First-principles data

## bare Cu(111) as against amorphous SiO2 with 4.1 × 10¹⁴ OH/cm², initial uptake of Hf(NO3)4 after the inhibitor bis(dimethylamino)dimethylsilane (100 Pa; a full layer wherever it stays), precursor at 10 Pa
transition-state theory on rev-vdW-DF2//r²SCAN+rVV10 (no better than guessing on published processes) results
remark: this method missed its lab check on sticking probabilities; first steps on ideal surfaces, not a film's selectivity; one patch of a glass that a learned potential made; the slab has a lower form; this approach missed its lab check on selectivity; uptake on Cu(111) may be too high; uptake on SiO2 is rough
log10[uptake rate on Cu(111) / uptake rate on SiO2] at 150 °C: 14.0
log10[uptake rate on Cu(111) / uptake rate on SiO2] at 250 °C: 12.5